DFT results

rev-vdW-DF2 predicts that dmpd adsorbed on Ru(10-15) precovered with 13.3 O per nm² (1.35 nm² cell, dmpd: 2,4-dimethylpentadienyl) (remark: the layer rearranges into a higher form than its reference, and a lower one may exist; the search may have missed a lower arrangement of the layer) has a d_min(C–Ru), adsorbate C to surface Ru of 2.24 Å and a maximum C–C bond distance in the adsorbate of 1.50 Å.